Simulation summary

Crystal  Case  Theory  Remark  Bader charge of Ta (ground state) [e]  Bader charge of Ta (with the core hole, counting its charge) [e]  Adsorbate's gain of Bader electrons with the core hole (which overstates the charge transfer)
α-cristobalite SiO2 (101) with silanol number αOH = 4.9 nm⁻² (single silanols)  Ta atom (in C10H31N5Ta; bonded to 5 N, and to O of the surface) of reacted Ta(NMe2)5 (turned into C10H31N5Ta (with H from the slab, on O)), adsorption density 0.61 nm⁻²  r²SCAN on r²SCAN+rVV10 geometries  other products may be lower  2.69  2.40  0.20